With DFT (r2SCAN), we obtain for tetragonal Ba3OTe2 [P4/nmm, No. 129] a mean atomic volume of 39.5 Å^3/atom.